{"compound": "orthorhombic NiCoFe2", "space_group": "Imm2", "method": "PBE", "volume [Å³ per atom]": 11.3}
{"compound": "InGaP2", "space_group": "P3m1", "system": "(11-20) surface, 8.0 Å film", "method": "revPBE+D3(BJ)", "remark": "doubtful: it includes the strain energy of another functional's geometry", "surface energy [J/m²]": 0.85}
{"compound": "tetragonal V2CN", "space_group": "P4/mmm", "method": "r²SCAN", "remark": "doubtful: it includes the strain energy of another functional's geometry", "formation energy [eV per atom]": -0.89}
{"compound": "trigonal HgPt2Te3", "space_group": "P-3m1", "method": "PBEsol", "remark": "doubtful", "formation energy [eV per atom]": -0.31}
{"compound": "Si4Ge3C", "space_group": "P-43m", "method": "r²SCAN", "density of states within about 0.4 eV of the Fermi level [states/eV per atom]": 0.053, "energy of mixing from SiGe and SiC in the F-43m structure [meV/atom]": 285.0}
{"compound": "rhombohedral ZnBe3S2Se2(11-20) slab", "space_group": "R3m", "system": "5.4 Å thick", "method": "PBEsol", "electron affinity [eV]": 4.27}
{"compound": "monoclinic In2AlSc3N6", "space_group": "C2/m", "method": "PET-OMat-S (machine-learned potential)", "shear modulus (Hill average) [GPa]": 118.4, "Young's modulus (Hill average) [GPa]": 292.4, "highest zone-centre vibration of the computed cell [cm⁻¹]": 633.5, "energy of mixing from ScInN2 and ScAlN2 in the C2/m structure [meV/atom]": 14.70, "Poisson's ratio (Hill average)": 0.235, "longitudinal speed of sound in a polycrystal [km/s]": 7.735}
{"compound": "tetragonal lanthanum aluminium oxide", "space_group": "I4/mcm", "system": "neutral aluminum vacancy, relative to the pure elements, supercell of 40 atoms", "method": "PBE", "formation energy [eV]": 11.79}